DFT results

r2SCAN with a full core hole run on a-InGaZnO (In:Ga:Zn = 3:2:1), O atom (neighbours Ga at 1.85 Å (which has 5 O), In at 2.11 Å (6 O), In at 2.20 Å (6 O)), defect-free, melt-quenched sample 7, broadened by 1 eV, energy scale aligned to the experimental peak of ZnO (remark: such values missed their lab check; a learned potential made the glass) finished: oxygen K-edge XAS onset (0.25 Mb cross-section threshold) = 531.40 eV, center of gravity of the O K-edge absorption from 528 to 548 eV = 538.58 eV, O K-edge XANES peak energy (peak 1 of 2) = 533.9 eV, photon energy of O K-edge absorption peak 2 of 2 = 538.3 eV
RPBE on rescaled r2SCAN geometries run on ZrSi2 in Cmcm, Ar trapped at a vacancy of Zr, Ar next to 10 Si, including the vacancy's formation, Ar taken from Ar gas, removed Zr referred to the pure element (remark: not checked against measurements) finished: solution energy E_sol excluding zero-point energy = 8.40 eV, ZPE-corrected solution energy (ZPE from r2SCAN) = 8.45 eV
LAK on r2SCAN geometries run on GaSb (F-43m) with 6.25% of the Sb atoms replaced by Se (1.1×10²¹ cm⁻³), neutral dopants in a periodic supercell, lattice constants fixed at the undoped r2SCAN+rVV10 values, without SOC (remark: the same calculation in HSE06 missed its lab check) finished: Burstein–Moss shift of the undoped host at the same electron concentration in the rigid-band approximation = 0.619 eV, optical effective mass for the same electron doping modeled by a rigid Fermi-level shift in the undoped host = 0.212 m_0, unscreened plasma energy E_p for an equal density of conduction electrons in the frozen band structure of the undoped crystal = 2.68 eV
rev-vdW-DF2 run on OH/H-terminated AlN(10-10) (one OH on each surface Al, one H on each surface N), band of the antisymmetric C-H stretch of CH3 bonded to N (the lower in wavenumber of 2 such; 5 modes per cell) at the reacting site after the step O-H* + Hf(NMe2)4 → O-Hf(NMe2)3* + HNMe2, cell area 0.9 nm² (remark: the product may have lower forms) finished: mean bond length ⟨r⟩ of the stretching bonds = 1.112 angstrom
DFT-LDA run on ZrO2, polar orthorhombic Pca21 structure, O sublattice 1.56% vacant with no charge compensation, constrained to polar-phase (001) (ε_biaxial = -2%), own most stable orientation, Zr32O63 per cell (remark: not checked against measurements) finished: calculated electronic band gap (counting any defect levels) = 1.28 eV
optB86b-vdW on r2SCAN geometries run on hexagonal Hf in P63/mmc, Li dissolved (remark: the same calculation in r2SCAN missed its lab check on differences between solutes) finished: Q_vac (equilibrium, from the most stable site) = 3.15 eV
r2SCAN on r2SCAN+rVV10 geometries run on silicon-rich hydrogenated amorphous silicon nitride (SiN:H) with 13% H (modelled as Si52N56H16), reaction Si-N + HBr → Si-Br + H-N of one molecule with one Si-N bond, at one 1.82 Å bond picked as typical, with the attacked Si bonded to 3 N and 1 Si, and the leaving N to 3 Si at angles of 104° and 113° to the bond (remark: the same calculation in r2SCAN+rVV10 missed its lab check on reaction energies; the glass is a bond-switching model; the molecule falls apart with no barrier; the attacked bond doesn't fully break) finished: energy of reaction from the separated gas molecule and glass, negative when energetically favored = 0.47 eV
r2SCAN + T-matrix and Boltzmann transport run on zincblende BP in F-43m, lanthanum at the boron position (La_B), charge state +1, 1 unpaired electron, off-center La, free-carrier scattering neglected (remark: this method missed its lab check on dopants that give free carriers; leaves out scattering by the defect's spin or reorientation; rough, as it's largely extrapolated to long waves; rough, as its electronic state depends on the k-points; rough, as an atom is too loosely held to be harmonic) finished: phonon thermal conductivity at room temperature and a defect density of 1 × 10²¹ cm⁻³ = 20.9 W/mK
HSE06 ΔSCF on r2SCAN+rVV10 geometries run on fluorinated (-111) surface of monoclinic HfO2 with 18.3 F atoms per nm², N atom (bonded to 2 C and Hf, and to Hf of the surface) of intact adsorbed Hf(NEtMe)4, areal coverage of 0.76 per square nanometer (remark: not checked against measurements; the surface is metastable, as it has a lower form; a bond of the surface opens) finished: E_B(N 1s) − E_B(N 1s of N bonded to 2 C and one Hf in gaseous TEMAH) = 2.40 eV
r2SCAN ΔSCF run on a-InGaZnO4, Zn atom (neighbours O at 1.86, 1.99, 2.13 and 2.20 Å; nearest metal Ga at 2.91 Å; 2.14 Å from the defect) at an O vacancy (charge +2; the missing O was bonded to 2 Ga and 1 Zn; nearest metals Zn at 2.1 Å, Ga at 2.4 Å, Zn at 2.9 Å, Ga at 2.9 Å and In at 3.1 Å) (remark: not checked against measurements; a learned potential made the glass; without the cell's charged background, about 0.2 eV higher per unit of positive charge) finished: Zn 2p XPS binding energy shift vs. the mean over Zn atoms in the defect-free film = 0.42 eV
r2SCAN ΔSCF run on ordered Hf0.5Zr0.5O2 in Pc, strontium at the hafnium position adjacent to yttrium at the zirconium position (Sr_Hf–Y_Zr), polar orthorhombic phase, Hf and Zr in alternate (001) planes, charge -1, atom: O with 1 O at 1.49 Å, 1 Hf at 2.08 Å, 1 Y at 2.24 Å and 1 Sr at 2.64 Å, 2.2 Å from the defect (remark: such values missed their lab check; less sure, as charge may have moved towards the hole) finished: O 1s binding energy shift with respect to the corresponding site in the pristine bulk = 2.75 eV, O 1s binding energy minus its site-averaged value in the defect-free lattice = 2.53 eV, final-state term of the O 1s CLS (referenced to the equivalent site in the defect-free bulk) = 0.07 eV
HSE06 on r2SCAN geometries run on a-Ga-Zn-O (cation ratio Ga:Zn = 2:1), Ga atom (neighbours O at 1.85, 1.94, 1.95, 1.96 and 1.98 Å; nearest metal Ga at 3.09 Å; 4.43 Å from the defect) at an O vacancy (charge +1; the missing O was bonded to 2 Ga and 1 Zn; nearest metals Ga at 1.7 Å, Zn at 2.3 Å, Ga at 3.1 Å, Ga at 3.3 Å and Ga at 3.4 Å) (remark: a learned potential made the glass; it may ionize in a larger cell; this form is never the stable one in HSE06) finished: spin-up minus spin-down s-electron count in the atomic PAW sphere = 0.002 electrons, n_p↑ − n_p↓ within the atomic PAW sphere = 0.000 electrons, on-site d spin population (PAW sphere) = 0.000 electrons